Simulation summary

1. AlN, complex of the N self-interstitial and B at the Al position, charge state +1, S = 1, approximately Cs symmetry: DFT-HSE06 (remark: the ground state is unsure) total spin population on the Al atoms 0.11 electrons, total spin population on the B atoms 0.05 electrons, total spin population on the N atoms 1.84 electrons
2. HfSe2 (P-3m1), (0001) surface, 1T polytype, 18.6 Å slab, relaxed in the 1×1 cell, cut between atomic planes 3.10 Å apart, with Se outermost on both sides: r²SCAN+rVV10 (remark: may be a surface state) energy to raise an electron from the highest filled state to the vacuum level 5.88 eV
3. bare ZrN(100), ordered monolayer of the phosphonic acid C12H27O3P (R-PO(OH)2 → RPO3H* + ½ H2, R = dodecyl), 4.77 molecules per nm², 1 per cell: r²SCAN+rVV10 on rev-vdW-DF2 geometries (remark: this kind of calculation missed its lab check; such changes were mostly too negative) work function change upon coating 0.31 eV
4. clean Ge(111)-(2×2) with adatoms, reaction PCl3(g) → PCl2* + Cl* (dissociative adsorption; PCl2 goes to the Ge adatom and Cl to the Ge rest atom) at an adatom and the nearest rest atom (bare Ge and bare Ge), 1.66 nm² supercell: RPBE//r²SCAN+rVV10 (remark: r2SCAN+rVV10 missed its lab check on barriers; a barrierless path may exist) activation barrier from the adsorbed state 0.43 eV, transition state energy with respect to the isolated reactants 0.70 eV, reverse barrier 1.54 eV, overall barrier height, largest energy difference between any state and a later, higher one 0.70 eV
5. ordered Hf0.5Zr0.5O2 (Pc), complex of W at the Hf position and Al at the Zr position, polar orthorhombic phase, Hf and Zr in alternate (001) planes, charge 0, spin 1/2, about C1 symmetry, nucleus: Zr with 7 O at 2.03 to 2.31 Å, 3.45 Å from the atom with the most spin: DD-PBE0 on HSE06 geometries (remark: hardly checked against measurements for such a metal; the isotropic part lacks core polarization) b(⁹¹Zr) (axial hf coupling, A∥ = a + 2b) -0.55 MHz
6. amorphous oxide with a metal composition of In:Ga:Zn = 2:1:3, O atom (bonded to 2 Ga and 1 Zn; 1.63 Å from the defect) at an O vacancy holding two H (charge +2; as one H on metal and a hydroxyl; the missing O was bonded to 1 Ga and 3 Zn; nearest metals Zn at 1.9 Å, Zn at 2.0 Å, Zn at 2.3 Å, Ga at 3.1 Å and Zn at 3.4 Å): HSE06 on r²SCAN geometries (remark: such values missed their lab check; a learned potential made the glass) ¹⁷O QCC (C_Q) 3.93 MHz
7. hydroxylated monoclinic HfO2(001), with 7.6 bridging OH per nm², O atom (bonded to Mo; accepting an H bond from O) of intact adsorbed MoO2Cl2, coverage 0.95 per nm²: HSE06 ΔSCF on r²SCAN+rVV10 geometries (remark: its lab check passed, but had no case like this) O 1s BE (vs. E_vac of the adsorbate-free surface, one-point calibration to experiment) 536.67 eV, O 1s CLS relative to the substrate component 1.36 eV
8. bare Ir(111), band of the bend of CH bonded to two C, Ir and Ru (the 3rd highest in wavenumber of 3 such; 2 modes per cell) at the reacting site after the step Ru(EtCp)2 → C14H17Ru* + H* (Ru(EtCp)2 dissociates at a C-H bond of an ethyl's CH3), 1.0 nm² cell: r²SCAN+rVV10 (remark: not checked against measurements; the product may have lower forms) integrated IR absorption intensity per cell, polarised along the surface normal 130 km/mol
9. amorphous oxide with a metal composition of In:Ga:Zn = 1:2:1, O atom (bonded to 2 Ga and 1 Zn; to 3 Ga and 1 Zn without the defect; 2.82 Å from the defect) at an O vacancy (charge 0; the missing O was bonded to 1 In and 2 Ga; nearest metals Ga at 1.5 Å, Ga at 1.6 Å, In at 2.3 Å, Zn at 2.9 Å and Zn at 2.9 Å): DFT-r2SCAN (remark: not checked against measurements; a learned potential made the glass; with the core hole its sign may differ) ΔE_B(O 1s, initial state) with respect to the pristine-film O average 0.00 eV, defect-induced initial-state shift in the O 1s binding energy of the same atom -0.25 eV
10. bare TiN(100), surface Ti atom (bonded to 5 N, and to C of the adsorbate; 0.1 Å above the adsorbate-free surface's top heavy atom) beside intact adsorbed HCHO, coverage 0.86 per nm²: PBEsol ΔSCF on r²SCAN+rVV10 geometries (remark: its lab check passed, but had no case like this) Ti 2p3/2 CLS relative to the substrate component 0.16 eV
11. Si3H8* dissociation into SiH3SiH2* + SiH3* on the silicon-terminated (210) surface of HfSi (b < c < a setting): harmonic transition-state theory on RPBE//rev-vdW-DF2 log10 of the reaction probability per incident gas molecule at 300 °C -0.1
12. the aqueous cleavage of the Ta-O bond of TaO(OH)2-OTaO(OH)2 (a cluster model of Ta2O5) by HF2⁻, 4 further explicit waters, etchant at 1 mol/L, a path on which the metal first binds the new group: LC-ωPBE-D3(BJ)/SMD//B3LYP-D4 (remark: this method missed its lab check; includes the metal's uptake of water; the metal may hold too few waters; forms with a further bridge, which can be much lower, were left out) TS4 Gibbs energy ΔG referenced to the separate reactants at 25 °C (Ta–O bond rupture) -100.1 kJ/mol, relative Gibbs energy of the post-reaction complex (25 °C, separated reactants as zero) -133.5 kJ/mol
13. gaseous TeO3, name: tellurium trioxide: binary-encounter-Bethe (BEB) theory on G0W0 levels//ωB97X-D3(BJ) (remark: not checked against measurements) total electron impact ionisation cross-section at 15 eV 0.564 Å², total electron impact ionisation cross-section at 20 eV 2.31 Å², total electron impact ionisation cross-section at 30 eV 4.92 Å², total electron impact ionisation cross-section at 50 eV 7.44 Å², total electron impact ionisation cross-section at 70 eV 8.24 Å², total electron impact ionisation cross-section at 100 eV 8.36 Å²
14. amorphous In-Ga oxide (In:Ga = 1:1), 21 non-hydroxyl O atoms (those within 4 Å of the defect) at an O vacancy holding two H (charge +2; as one H on metal and a hydroxyl; the missing O was bonded to 2 In and 2 Ga; nearest metals Ga at 2.0 Å, In at 2.3 Å, Ga at 2.3 Å, In at 3.0 Å and In at 3.3 Å): DFT-r2SCAN (remark: not checked against measurements; a learned potential made the glass; without the cell's charged background, about 0.2 eV higher per unit of positive charge) average initial-state O 1s core-level binding energy shift relative to the same atoms in the defect-free structure 0.14 eV
15. lone N ad-atom on Nb(100): r²SCAN+rVV10 (remark: the program warned about an electronic state) shortest interatomic distance to Nb at the top of the lowest hopping barrier 1.98 Å, transition-state height above the clean surface's topmost atom, for the lowest-barrier hop 0.45 Å, Bader charge at the saddle point for the most favorable hop -1.52 e, absolute value of the Hirshfeld-projected spin moment on the adatom, easiest-hop TS 0.01 μ_B
16. reaction of adsorbed NH3 with adsorbed bromine to form adsorbed NH2 and adsorbed HBr on Si/Ti-terminated C54-TiSi2(131), with cell axes ordered a < b < c: harmonic transition-state theory on rev-vdW-DF2 (remark: this method missed its lab check on barriers) log10(k_f/s⁻¹) at 200 °C, per site at unit coverages -10.0, log10(k_f/s⁻¹) at 300 °C, per site at unit coverages -6.2, log10(k_f/s⁻¹) at 400 °C, per site at unit coverages -3.6, log10(k_rev/s⁻¹) at 300 °C, per site at unit coverages 8.9
17. C (Fd-3m), interstitial Na, q = -1, no scattering by free electrons or holes: r²SCAN + T-matrix and Boltzmann transport (remark: this method missed its lab check on dopants that give free carriers) defect concentration for a 10% reduction in lattice thermal conductivity at room temperature 1e+18 per cm³, defect concentration for a 50% reduction in lattice thermal conductivity at room temperature 1.3e+19 per cm³
18. gas-phase dissociative ionization e⁻ + Si(OH)(OEt)2 → Si(OEt)2⁺ + OH + 2 e⁻: CCSD(T)//ωB97X-D3(BJ) (remark: not checked against measurements) 0 K thermochemical limit for the reaction 11.75 eV
19. aqueous-phase SiF3-CH2OH, reactant state, dash marks the bond to be attacked: B3LYP-D4/C-PCM interatomic distance r(Si-C) for the bond to the departing group 1.845 Å
20. monoclinic Ga2O3, complex of Zn at the Ga position and Mg at the Ga position, most stable configuration of each charge state: DD-r²SCAN (remark: the spin is unsure; not checked against measurements) relaxation volume of the defect with charge 0 8.3 Å^3
21. otherwise H-covered Si(111), reaction AsH2C(CH3)3(g) → AsHC(CH3)3* + H* (dissociative adsorption) at two neighbouring top atoms (bare Si and bare Si), 1.15 nm² cell: r²SCAN+rVV10 As-Si bond length of the newly formed bond in the product 2.40 Å, H-Si bond length of the newly formed bond in the product 1.49 Å
22. aqueous oxidation of the Si-Si bond of SiH(OSiH3)2-SiH3 (a cluster model of silicon's native oxide) by H2O2 with F⁻, +3 explicit H2O, [preassociated etchant] = 1 M, stepwise oxidation: PBE0-D3(BJ)/SMD//B3LYP-D4 (remark: this method missed its lab check) free energy of the pre-reaction complex with respect to the isolated reactants at 25 °C 31.0 kJ/mol, relative Gibbs energy of TS1 (Si-O bond forming and H transfer, 25 °C, separated reactants taken as zero) 47.0 kJ/mol, ΔG(INT) vs. separated reactants (adduct, 25 °C) 38.8 kJ/mol, Gibbs free energy change from the free reactants to the second transition state (Si–O bond forms as the Si–Si and O–O bonds break) at 25 °C 64.5 kJ/mol, relative Gibbs energy of the post-reaction complex (25 °C, separated reactants as zero) -487.8 kJ/mol
23. theta-Al2O3 (C2/m), interstitial H, net spin 0 μB at charge +1 and 1 μB at charge 0: DD-r²SCAN (remark: one charge is never the lowest (negative U); such barriers missed their lab check, and real ones can be far lower) height of the crossing point above the initial-state minimum in the configuration coordinate diagram, hole capture at q = 0 0.39 eV
24. O vacancy with 2 H atoms added near the interface between orthorhombic Hf0.5Zr0.5O2(100) and amorphous SiO2, in orthorhombic Hf0.5Zr0.5O2, 0.3 Å from interface 1: HISS (remark: one site in one model; its depth differs with its charge; not checked against measurements) E_B (positive = exothermic binding) from 2 atomic H, same charge +2 on both sides of the reaction 5.02 eV
25. F (one atom) on suspended Stone-Wales-defective graphene, at the transition state for permeation: r²SCAN+rVV10 (remark: bonds of the sheet break open) highest harmonic wavenumber of the guest with the sheet frozen 803 1/cm, guest harmonic frequency ω (mode 2 in descending order, sheet held rigid) 508 1/cm, harmonic wave number of the guest with the sheet clamped, 3rd highest mode, imaginary as negative -246 1/cm
26. Nb2N (P-31m), Rh at the N position, most favorable crystallographically distinct site: DFT-r2SCAN partial charge on rhodium from Bader analysis -1.59 e, local magnetic moment on Rh 0 μ_B, relaxation volume 15.6 Å^3, shortest rhodium-niobium distance 2.31 Å
27. amorphous In-Ga-Zn oxide (In:Ga:Zn = 2:3:1), O atom (neighbours Ga at 1.80 Å (which has 4 O), Ga at 1.92 Å (4 O), In at 2.21 Å (6 O); 3.4 Å from the defect) at an O vacancy holding one H (charge +1; as H on metal; the missing O was bonded to 1 In and 2 Ga; nearest metals Ga at 1.6 Å, In at 2.5 Å, Ga at 2.8 Å, Ga at 2.8 Å and In at 3.2 Å): HSE06 ΔSCF on r²SCAN geometries (remark: not checked against measurements; a learned potential made the glass; includes a lasting rearrangement of the glass; without the cell's charged background, about 0.2 eV higher per unit of positive charge) O 1s chemical shift in binding energy, referenced to the average of all O sites in the defect-free film 0.02 eV
28. gaseous ScH(NEtMe)2, name: bis(ethylmethylamido)hydridoscandium: G0W0@ωB97X-D3(BJ)//ωB97X-D3(BJ) (remark: not checked against measurements) E_B of occupied level 19 (numbered from the HOMO, degenerate levels grouped) 27.0 eV, E_B of occupied level 20 (numbered from the HOMO, degenerate levels grouped) 37.9 eV
29. reaction Al(EtCp)Cl2* → Al(EtCp)Cl* + Cl* on Al-terminated NiAl(100): harmonic transition-state theory on optB88-vdW//rev-vdW-DF2 (remark: the same calculation in rev-vdW-DF2 missed its lab check on barriers; an adsorbate's ring lies on the surface, and has nearly left its metal) log10 of the rate constant of the forward reaction in s⁻¹ at 200 °C 9.6, log10 of the rate constant of the forward reaction in s⁻¹ at 300 °C 10.0, log10 of the rate constant of the forward reaction in s⁻¹ at 400 °C 10.3, log10(k_rev/s⁻¹) at 300 °C, per site at unit coverages 9.0
30. 4H-SiC, complex of P at the C position and Mg at the Si position, 4H polytype, charge 0, spin 1/2, on the quasi-cubic site of C and the quasi-cubic site of Si, about Cs symmetry, nucleus: C with 3 Si at 1.85 to 1.88 Å and 1 Mg at 2.13 Å, with the most spin: DFT-HSE06 isotropic ¹³C hyperfine coupling constant 50.7 MHz, dipolar ¹³C hyperfine coupling constant T (A∥ = a_iso + 2T) 52.3 MHz, net unpaired spin inside the atomic Voronoi polyhedron 0.551 electrons, local s-channel spin population (PAW-sphere projection) 0.017 electrons, N_p↑ − N_p↓ in the atom's PAW sphere 0.296 electrons
31. tetragonal (P4mm) PbZr0.5Ti0.5O3(001) sandwiched between short-circuited Pt(001) electrodes, 16 cation planes thick, ending in (Zr,Ti)O2 below and PbO above, ordered alloy, fcc Pt strained to fit the film, abrupt single-domain model, polarized toward the top interface: r²SCAN+rVV10 (remark: not checked against measurements) out-of-plane zero-field polarization of the structure at the film center 83.3 μC/cm², mid-film electric displacement 82.9 μC/cm², out-of-plane strain at the film center relative to bulk with the same in-plane lattice parameters 0.0 %, average out-of-plane polar cation–anion displacement in the bulk 0.42 Å
32. amorphous Ga-Zn-O with Ga:Zn = 1:1, O atom (bonded to 2 Ga and 1 Zn; 2.67 Å from the defect) at an O vacancy (charge 0; the missing O was bonded to 1 Ga and 3 Zn; nearest metals Zn at 1.5 Å, Zn at 1.6 Å, Zn at 1.9 Å, Ga at 1.9 Å and Zn at 3.7 Å): DFT-r2SCAN (remark: such values missed their lab check; a learned potential made the glass) ¹⁷O QCC (C_Q) 4.91 MHz, asymmetry parameter η of the electric field gradient tensor 0.22